Compound & Symmetry & System & Theory & Remark & Result & observed \\
\hline
hexagonal intermetallic LaPdPb & P-62m & - & r²SCAN & - & calculated VBM–CBM gap 0.00 eV & - \\
monoclinic FeVO(PO4) & C2/c & - & r2SCAN+U & - & net magnetic moment μ 0.25 Bohr magnetons per atom & - \\
cubic cesium silver yttrium iodide (Cs2AgYI6) & Fm-3m & - & r²SCAN & - & density ρ 4.60 g/cm^3; signed distance to the hull of all other phases (positive above) 18 meV atom⁻¹; cohesive energy of the solid 3.04 eV/atom & - \\
orthorhombic Mn4O3F2 & Pmma & - & r2SCAN+U & - & formation energy per atom -2.27 eV/atom & - \\
tetragonal chromium hafnium fluoride (CrHfF6) & I4/mmm & - & r2SCAN+U+rVV10 & - & density ρ 4.17 g/cm^3; signed distance to the hull of all other phases (positive above) 73 meV atom⁻¹ & - \\
Bi2SeS2 & P-3m1 & - & r²SCAN & - & mean atomic volume 28.6 A^3/atom & - \\
orthorhombic lanthanum gallium germanide (La4Ga9Ge) & Amm2 & - & r²SCAN & - & formation energy per atom -0.75 eV/atom & - \\
tetragonal strontium germanide (SrGe2) & I4_1/amd & - & r²SCAN & - & density ρ 5.07 g/cm^3; signed distance to the hull of all other phases (positive above) 39 meV atom⁻¹; cohesive energy of the solid 3.72 eV/atom; N(EF) 0.36 per eV per atom & - \\
MoN & R3m & no spin & r²SCAN & - & density ρ 8.79 g/cm^3; cohesive energy of the solid 5.65 eV/atom; N(EF) 0.463 per eV per atom & MoN (phase not stated): density = 9180 kg/m³ \\
monoclinic manganese chromium oxide (Mn7CrO12) & C2/c & - & r2SCAN+U & the magnetic order is undecided & largest site-resolved magnetic moment 3.44 μ_B; saturation magnetization 1.72 T; ferromagnetic stabilization energy relative to the lowest competing magnetic order 1 meV per magnetic atom & - \\
rhombohedral cesium cobalt oxide (Cs2Co2O5) & R-3m & - & r2SCAN+U & - & largest site-resolved magnetic moment 2.74 μ_B; saturation magnetization 0.00 T; ferromagnetic stabilization energy relative to the lowest competing magnetic order -439 meV per magnetic atom & - \\
orthorhombic strontium scandium oxide (SrScO3) & Pnma & - & GGA-PBE & - & largest site-resolved magnetic moment 0.32 μ_B; saturation magnetization 0.17 T; spin polarization ratio at the Fermi energy (absolute value) 100 %; ferromagnetic stabilization energy relative to the lowest competing magnetic order 18 meV per magnetic atom & - \\